First-principles data

interstitial Ni atom in organosilicate glass (SiCOH) with one methyl per three Si atoms, charge state +2, ground-state site in each structural model, averaged over models; r2SCAN meta-GGA (remark: this method missed its lab check; the glass is a bond-switching model); separation of the nickel atom from its closest neighbor 2.04 Å
BN (space group F-43m), Ni on B's site at the perfect screw dislocation, Burgers vector 1/2⟨110⟩, line along ⟨110⟩, lowest core structure found, one defect per 10.2 Å of line; r2SCAN meta-GGA; shortest interatomic distance to Ni at the core in charge state -1 1.82 Å; Löwdin atomic charge of Ni at the dislocation core (defect charge state -1) 1.18 e; Hirshfeld-projected atomic moment of nickel at the dislocation core for defect charge -1 1.37 μB; distance of the lowest-energy site from the dislocation core centre, charge state -1 2.4 Å; excess Voronoi volume of its most stable site in the clean dislocation core, for charge state -1 4.6 %